DFT results

| Compound | Symmetry | Case | experiment | Method | Remark | Result |
|---|---|---|---|---|---|---|
| La<sub>6</sub>As<sub>2</sub>SbBi<sub>3</sub> | P-1 | P dopant on a Bi site (site 2 of 2), sublattice concentration 1/9 | - | r²SCAN+SOC | - | density of electronic states g(E) within roughly 0.4 eV on either side of the Fermi level 0.177 states/eV per atom |
| Ra2FeTaO6 | Fm-3m | neutral Ra vacancy, 40-atom cell | - | r²SCAN+rVV10 | not the ground state | net spin magnetic moment per cell 18 μB; largest atomic spin magnetic moment 3.750 μB |
| Al5As4Sb | Imm2 | neutral As vacancy (site 1 of 2), 30-atom cell | - | DFT-r2SCAN | - | net spin magnetic moment per cell 1 μB; largest atomic spin magnetic moment 0.108 μB |
| PtBiS | P2<sub>1</sub>3 | - | - | DFT-PBEsol | - | cell volume per atom 20.7 Å^3/atom |
| PtNi<sub>3</sub>Si<sub>4</sub> | P2<sub>1</sub>/m | - | - | DFT-r2SCAN | - | lattice parameter a 5.226 Å; b-axis length 3.414 Å; lattice parameter c 11.41 Å |
| YCu<sub>4</sub>Ga | Cmmm | neutral Ga on the Cu site (8-fold site), periodic cell with 36 atoms | - | DFT-HSE06 | - | density of electronic states g(E) within roughly 0.4 eV on either side of the Fermi level 0.366 states/eV per atom |
| KNO<sub>2</sub> | P2<sub>1</sub>/c | - | - | HSE12s | - | theoretical E<sub>gap</sub> 5.02 eV |
| CsBi<sub>2</sub>F<sub>7</sub> | - | slab model of the (100) surface, ≈7-Å-thick layer, indices in the ordered crystal's lattice basis | - | HSEsol | - | theoretical E<sub>gap</sub> 4.97 eV |
| NbMoSe<sub>2</sub>Te<sub>2</sub> | Cm | isolated sheet, 1L nanosheet | - | DFT (LDA) | doubtful | work function 5.19 eV |
| Lu<sub>2</sub>Te<sub>3</sub> | R-3 | Zr dopant on a Lu site (site 2 of 3), sublattice concentration 1/12 | - | DFT-HSE06 | doubtful | net spin magnetic moment per cell 0.500 μB; largest atomic spin magnetic moment 0.279 μB |
| MnRuFeGa | R3m | Si dopant on a Ga site, sublattice concentration 1/8 | - | PBEsol+DMFT | - | largest paramagnetic-state d-shell local moment at long times 2.838 μB; highest instantaneous on-site magnetic moment of the d electrons 3.161 μB |
| Na2Cu2ZrS4 | C2/m | (001) surface, 6.5 Å film | - | vdW-DF-cx | doubtful: it includes the strain energy of another functional's geometry | surface formation energy 0.44 J m⁻² |
| (101)-oriented MoSi2-type Au<sub>2</sub>Al surface | - | 15.6 Å thick film | - | HISS | doubtful: it includes the strain energy of another functional's geometry | surface formation energy 1.29 J m⁻² |
| Pd<sub>2</sub>AuAg<sub>2</sub>In<sub>2</sub> | C2/m | - | - | DFT-HSE06 | - | density of electronic states g(E) within roughly 0.4 eV on either side of the Fermi level 0.257 states/eV per atom |
| defect chalcopyrite ZnAl<sub>2</sub>Te<sub>4</sub> | - | - | a = 5.904, c = 12.05 Å (defect chalcopyrite, 298 K, structure uncertain) | DFT-HSE06 | - | lattice parameter a 6.037 Å; lattice parameter c 11.87 Å |
| (101)-oriented Ca<sub>4</sub>SnP surface | P4/mmm | 16.4 Å thick film | - | DFT (LDA) | doubtful: it includes the strain energy of another functional's geometry | surface formation energy 0.60 J m⁻² |
| SrLaIr2Ga2 | P-3m1 | (11-20) surface, 4.3 Å film | - | r²SCAN+rVV10+SOC | - | work function 3.05 eV |
| In<sub>3</sub>Ga<sub>4</sub>P<sub>3</sub>As<sub>4</sub> | R3m | - | - | DFT-HSE06 | - | theoretical widest band gap in the vicinity of the Fermi level 0.692 eV; theoretical occupied-unoccupied gap 0.692 eV |
| ScIrCoSn | F-43m | - | - | SevenNet-l3i5 (machine-learned potential) | without LO-TO splitting | highest-frequency Γ mode without LO–TO splitting 193 cm^-1 |
| (001)-oriented FeZn<sub>2</sub> surface | I4<sub>1</sub>/amd | 10.9 Å thick film | - | DFT-PBEsol | - | theoretical E<sub>gap</sub> 0.00 eV |
| CaLa<sub>2</sub>Pd | Pnma | - | - | PET-OMAD-S (machine-learned potential) | - | wavenumber of the lowest-lying optical phonon at the Brillouin zone centre (negative if imaginary) 38.18 cm^-1 |
| Sc2TiO5 | Cmcm | (001) surface, 10.0 Å film | - | r²SCAN+D3(BJ) | - | ionization energy 7.67 eV |
| infinite-layer BaCuO<sub>2</sub> | - | neutral Cu vacancy, periodic cell with 32 atoms | - | r²SCAN+D4 | - | density of electronic states g(E) within roughly 0.4 eV on either side of the Fermi level 0.389 states/eV per atom |
| Ga4AlAs3Sb2 | R3m | - | - | DFT-r2SCAN | - | cell volume per atom 25.3 Å^3/atom |
| Ga2TeS | P63mc | sheet, 2 layers | - | evGW0@r²SCAN | - | theoretical direct gap E<sub>g</sub>,dir 1.838 eV |
| (100)-oriented Au<sub>4</sub>InSnSb<sub>2</sub> surface | I4/mmm | 14.1 Å thick film | - | MACE-MPA-0 (machine-learned potential) | - | surface formation energy 0.31 J m⁻² |
| ordered SnS<sub>1.25</sub>Te<sub>0.75</sub> | P3m1 | neutral S vacancy (site 3 of 5), 36-site supercell, all Δμ = 0 relative to the elemental phases | - | HSE06+D3(BJ) | doubtful: it includes the strain energy of another functional's geometry | defect formation energy 2.98 eV |
| CuTeSe | P2<sub>1</sub>3 | P dopant on a Se site, 25% P-doped | - | rSCAN | - | density of electronic states g(E) within roughly 0.4 eV on either side of the Fermi level 0.614 states/eV per atom |
| Pd<sub>3</sub>Cu<sub>5</sub> | Cmmm | - | - | DFT-HSE06 | - | theoretical E<sub>gap</sub> 0.00 eV |
| HfNb<sub>4</sub>MoN<sub>6</sub> | R3 | W dopant on a Hf site, sublattice concentration 1/4 | - | BEEF-vdW | doubtful: it includes the strain energy of another functional's geometry | substitutional energy 3.59 eV |
| ZnGa<sub>4</sub>As<sub>4</sub>S | R3m | - | - | HISS+SOC | - | theoretical E<sub>gap</sub> 1.63 eV |
| Ir<sub>3</sub>B<sub>2</sub> | Fdd2 | neutral B vacancy, periodic cell with 30 atoms | - | r²SCAN+SOC | - | density of electronic states g(E) within roughly 0.4 eV on either side of the Fermi level 0.607 states/eV per atom |